Computed values

Within DFT-r2SCAN, orthorhombic Ag8BrCl [No. 38] is found to have a density ρ of 7.82 g cm⁻³, a formation energy ΔEcp relative to the most competing phases of 55 meV per atom, a cohesive energy per atom of 2.72 eV per atom and a total DOS at the Fermi energy of 0.19 per eV per atom.
Within DFT-r2SCAN, MgW2C3 [C2/m] is found to have a V/N of 10.4 Å^3/atom.
As measured, CaCO3 (R-3c) has a surface energy of 0.23 J/m² (experimental). The (30-1) surface of monoclinic CaCO3 (calcium carbonate) [No. 9] was studied in DFT-r2SCAN, where its E_surf equals 0.76 J m-2.
Within r²SCAN+rVV10, tetragonal Mg2CdSb2 [No. 137] is found to have a V/N of 29.3 Å^3/atom.
rock-salt YTe [Fm-3m] was studied in r²SCAN+rVV10, where its shear modulus equals 26 GPa and its Young's modulus (Y) equals 69 GPa.
CdSeS [P213] (temperature: 600, bands: hse06, carriers: holes, doping: 19) was studied in AMSET without the carriers' screening of phonons (r²SCAN's bands fitted to HSE06's, with spin-orbit coupling), where its S (AMSET, p = 10¹⁹ cm⁻³, T = 600 K) equals 438 μV K⁻¹, its p-type PF_max (AMSET, 600 K) equals 18.8 μW/(cm K²), its doping-optimised p-type AMSET power factor along the most favourable axis at 600 K equals 18.8 μW/(cm K²), its AMSET p-type PF_best/PF_worst at 600 K and the optimal doping for the best axis equals 1.0 and its peak p-type ZT at 600 K with an assumed lattice thermal conductivity equals 0.70.
Within DFT-r2SCAN, the monoclinic Cs2KGaOS2 (110) surface [No. 14] is found to have an E_surf of 0.25 J m-2.
rhombohedral MnPtO3 [No. 148] was studied in r²SCAN+U, where its formation energy per atom equals -1.26 eV per atom.
Within DFT-r2SCAN, hexagonal Pd2TeSe [No. 187] is found to have a bulk modulus K of 112 GPa.
Within r²SCAN+U+rVV10, monoclinic Cu(BF4)F [No. 14] is found to have a density ρ of 3.40 g cm⁻³.
Within strained cells' stresses (r²SCAN), monoclinic Cu2CdSiTe2S2 [No. 5] is found to have a longitudinal elastic constant cl (input to AMSET) of 101 GPa.
tetragonal La2NiBi6 [No. 115] was studied in DFT-PBEsol, where its calculated band-gap energy equals 0.00 eV.